Simulation summary

When orthorhombic PbS (space group Immm, no. 71) is calculated with r2SCAN, averaged at 300 K, the ⟨m_h*⟩ is 0.41 m0. Experiment gives PbS (halite, Fm-3m) a hole mass of 0.1 m_e (density-of-states).

When monoclinic CsSbO2 (space group C2/c, no. 15) is calculated with a calculation of effective masses (r2SCAN on HSE06's structure, without spin-orbit coupling), the ⟨m_h*⟩ is 3.13 m0, the m*_DOS,e is 1.53 m0, the lightest principal electron mass is 0.777 m0, the electron effective mass in the heaviest direction is 1.342 m0, the energy separation to the next conduction band at the CBM is 0.99 eV and the hole density-of-states effective mass is 7.875 m0.

We ran a calculation of effective masses (r2SCAN on HSE06+D3's structure, without spin-orbit coupling) on monoclinic Y2Br2Cl (space group C2/m, no. 12) and found that its ⟨m_h*⟩ is 4.54 m0, its m*_DOS,e is 3.25 m0, its r2SCAN conduction-band effective mass in the lightest direction is 0.91 m0, its electron effective mass in the heaviest direction is 9.24 m0, its energy separation to the next conduction band at the CBM is 0.36 eV and its hole density-of-states effective mass is 8.05 m0.

When monoclinic Sb2OSeS (space group C2/m, no. 12) is calculated with r2SCAN+D4, averaged at 300 K, the ⟨m_h*⟩ is 1.16 m0.

When trigonal WMo2Se2S4 (space group P3m1, no. 156) is calculated with r2SCAN+D4, averaged at 300 K, the ⟨m_h*⟩ is 0.80 m0.

We ran a calculation of effective masses (r2SCAN on HSE06+D3's structure, without spin-orbit coupling) on orthorhombic LaI3 (space group Cmcm, no. 63) and found that its ⟨m_h*⟩ is 0.63 m0, its m*_DOS,e is 1.12 m0, its lightest principal electron mass is 1.03 m0, its electron effective mass in the heaviest direction is 1.18 m0, its energy separation to the next conduction band at the CBM is 0.46 eV and its hole density-of-states effective mass is 0.82 m0.

We ran r2SCAN, averaged at 300 K on orthorhombic ReAlSi (space group Ibam, no. 72) and found that its ⟨m_h*⟩ is 0.33 m0.

When orthorhombic Cd2SiO4 (space group Fddd, no. 70) is calculated with a calculation of effective masses (r2SCAN on HSE06's structure, without spin-orbit coupling), the ⟨m_h*⟩ is 3.80 m0, the m*_DOS,e is 0.32 m0, the lightest principal electron mass is 0.29 m0, the electron effective mass in the heaviest direction is 0.35 m0, the energy separation to the next conduction band at the CBM is 3.74 eV and the hole density-of-states effective mass is 5.45 m0.

When tetragonal Ca2Mn4As3P (space group P4mm, no. 99) is calculated with r2SCAN+rVV10, averaged at 300 K, the ⟨m_h*⟩ is 0.89 m0.

We ran r2SCAN, averaged at 300 K on trigonal La2O2Se (space group P-3m1, no. 164) and found that its ⟨m_h*⟩ is 1.14 m0.

We ran a calculation of effective masses (r2SCAN on HSE06's structure, without spin-orbit coupling) on cubic Cs2AgSbCl6 and found that its ⟨m_h*⟩ is 0.48 m0, its m*_DOS,e is 0.91 m0, its lightest principal electron mass is 0.37 m0, its electron effective mass in the heaviest direction is 0.37 m0, its energy separation to the next conduction band at the CBM is 2.08 eV and its hole density-of-states effective mass is 1.32 m0.

When tetragonal Zn2SbI (space group P-4m2, no. 115) is calculated with r2SCAN+rVV10, averaged at 300 K, the ⟨m_h*⟩ is 0.51 m0.